Within GGA-PBEsol, Sc7Sn2Te2 (scandium tin telluride) (Imm2) is found to have an energy of formation of -0.78 eV/atom.

Within WC, RbCl2F (P4/mmm) is found to have an energy of formation of -1.59 eV/atom.

ilmenite-type ZnSnO3 (R-3) was studied in GGA-PBEsol, where its energy of formation equals -1.58 eV/atom.

Rb2Pt3S4 (rubidium platinum sulfide) (Fmmm) was studied in r2SCAN+rVV10, where its energy of formation equals -0.88 eV/atom.

Within GGA-PBEsol, BaLaVO4 (barium lanthanum vanadium oxide) (Cmcm) is found to have an energy of formation of -2.90 eV/atom.

Within GGA-PBEsol, intermetallic Ca2Ag (Pnma) is found to have an energy of formation of -0.21 eV/atom.

Within LDA, intermetallic Hf3Ru4Al (Pmmm) (remark: doubtful: it includes the strain energy of another functional's geometry) is found to have an energy of formation of -0.75 eV/atom.

Within GGA-PBEsol, intermetallic IrFe3Ru5 (Imm2) is found to have an energy of formation of 0.08 eV/atom.

Within optB88-vdW, ZrTi2N4 (zirconium titanium nitride) (Cmcm) (remark: doubtful: it includes the strain energy of another functional's geometry) is found to have an energy of formation of -1.81 eV/atom.

intermetallic Ti4Rh8Ni3Pd (I4/mmm) was studied in GGA-PBEsol, where its energy of formation equals -0.60 eV/atom.

Ba4Sc2TaSnO12 (I4/mmm) was studied in SevenNet-l3i5 (machine-learned potential), where its energy of formation equals -2.85 eV/atom.

Within RPA@r2SCAN, intermetallic W2IrRh3Al2 (I4mm) is found to have an energy of formation of -0.62 eV/atom.

Within r2SCAN+rVV10, Sr4Ru2CoNiSi4 (I-42m) is found to have an energy of formation of -0.55 eV/atom.

Mg2LaSnGe (magnesium lanthanum tin germanide) (I4mm) was studied in OFR2 (remark: doubtful: it includes the strain energy of another functional's geometry), where its energy of formation equals -0.56 eV/atom.

Within SCAN+rVV10, intermetallic NiCuSn2 (P-3m1) (remark: doubtful: it includes the strain energy of another functional's geometry) is found to have an energy of formation of -0.15 eV/atom.

Within PET-OMat-S (machine-learned potential), Hf2S (hafnium sulfide) (P6_3/mmc) is found to have an energy of formation of -1.04 eV/atom.

Within r²SCAN, intermetallic IrRu8 (I4/mmm) is found to have an energy of formation of 0.08 eV/atom.

intermetallic Nb2Fe (I4/mcm) was studied in LDA (remark: doubtful: it includes the strain energy of another functional's geometry), where its energy of formation equals -0.13 eV/atom.

BaSrCoVO6 (F-43m) was studied in GGA-PBEsol, where its energy of formation equals -2.39 eV/atom.

When CaO2 (I4/mmm) is measured, the formation enthalpy is -157.5 kcal/mol, or -2.277 eV/atom. Within GGA-PBEsol, CaO2 (calcium oxide) (C2/c) is found to have an energy of formation of -2.06 eV/atom.

intermetallic Ti3Ru (Immm) was studied in r2SCAN+SOC (remark: doubtful: it includes the strain energy of another functional's geometry), where its energy of formation equals -0.44 eV/atom.

EuPd3 (Pm-3m) was studied in PET-OMat-S (machine-learned potential), where its energy of formation equals -0.55 eV/atom.

Within HSE, Zr3Ti3GaSb2 (zirconium titanium gallium antimonide) (P-62m) is found to have an energy of formation of -0.76 eV/atom.

In experiments on ZnP2 (phase not stated), the formation enthalpy is -101.7 kJ/mol (298 K, relative to white phosphorus). Within MACE-MPA-0 (machine-learned potential), ZnP2 (zinc phosphide) (Pna2_1) is found to have an energy of formation of -0.26 eV/atom.

intermetallic Ti3Fe (Pm-3n) was studied in MACE-MPA-0 (machine-learned potential), where its energy of formation equals -0.10 eV/atom.

Co2PdNi5 (R3m) was studied in GGA-PBEsol, where its energy of formation equals 0.06 eV/atom.

Within GGA-PBEsol, SrPtH4 (strontium platinum hydride) (Immm) is found to have an energy of formation of -0.56 eV/atom.

Within HSE, intermetallic BaNiGa3 (I4mm) (remark: doubtful: it includes the strain energy of another functional's geometry) is found to have an energy of formation of -0.38 eV/atom.

Zn3Al2Te6 (R3) was studied in PET-OMat-S (machine-learned potential), where its energy of formation equals -0.46 eV/atom.

Ag2Te3 (silver telluride) (Immm) was studied in HSE (remark: doubtful: it includes the strain energy of another functional's geometry), where its energy of formation equals 0.00 eV/atom.

Within r²SCAN, Al5P2AsSb2 (Imm2) is found to have an energy of formation of -0.48 eV/atom.

Within LDA, Ca5Mg4Y (P4/mmm) (remark: doubtful: it includes the strain energy of another functional's geometry) is found to have an energy of formation of -0.01 eV/atom.